Ca2Pd4Zn3Al3 (P6/mmm)
functional: r2SCAN+rVV10
principal component of the electric field gradient at the calcium nucleus: 3.66 10²¹ V/m²
Ca quadrupolar asymmetry parameter η_Q: 0.00
highest nuclear quadrupole resonance frequency of calcium-43: 0.77 MHz
calcium-43 nuclear quadrupole coupling constant: 3.61 MHz